Compound  Symmetry  Case  Method  Remark  Result
Mn3CuIn4  I4/mmm  -  SevenNet-0 (machine-learned potential)  not the ground state  transverse speed of sound in a polycrystal 1.663 km/s; elastic Debye temperature 213.4 K
BaSr2Sc2O6  I4/mmm  -  SCAN+rVV10  doubtful: it includes the strain energy of another functional's geometry  energy of formation -3.44 eV per atom
Ga4AlP5  R3m  (11-20) surface plane, 7.7 Å thick  HSEsol  -  calculated band gap 1.90 eV
PuZnGa  Imma  -  PET-OMat-S (machine-learned potential)  -  shear modulus (Hill average) 27.75 GPa; Young's modulus (Hill average) 73.32 GPa; highest zone-centre vibration of the computed cell 222.5 cm⁻¹; energy of mixing from PuZn2 and PuGa2 in the Fd-3m structure -33.13 meV/atom; Poisson's ratio (Hill average) 0.321; longitudinal speed of sound in a polycrystal 3.108 km/s
Sc2PdCu2  P4/mbm  (100) surface plane, 13.7 Å thick  DFT (PBEsol)  -  density of states within about 0.2 eV of the Fermi level 0.774 states/eV per atom
φ-AgIn2  I4/mcm  Cd substituting for Ag, 1 in 8  HSEsol  -  density of states within about 0.4 eV of the Fermi level 0.327 states/eV per atom
CuAg3  P63/mmc  -  M11-L  -  density of states within about 0.4 eV of the Fermi level 0.273 states/eV per atom
Hf8AgAu7In8  P-4m2  two solute atoms far from each other  HSE06 hybrid DFT  -  shortest distance between the two Ag atoms 6.435 Å
Sc3Pt3CuGe2  P31m  Sc-site Y (Y_Sc), substitution level 1/9  r2SCAN+SOC  -  density of states within about 0.4 eV of the Fermi level 0.479 states/eV per atom
Cu  Fm-3m  -  PBEsol+SOC  -  density of states within about 0.4 eV of the Fermi level 0.299 states/eV per atom
NaSrTa2O6  Cmmm  neutral H interstitial (H_i), 30 atoms per supercell  mBEEF  -  density of states within about 0.4 eV of the Fermi level 0.159 states/eV per atom
Hf3Rh2Co  P4/mmm  Rh-site Ir (Ir_Rh), x_Ir = 12.5%  rev-vdW-DF2  -  density of states within about 0.4 eV of the Fermi level 0.904 states/eV per atom; spin polarisation near the Fermi level -2.92 %; largest spin moment on one atom 0.448 μB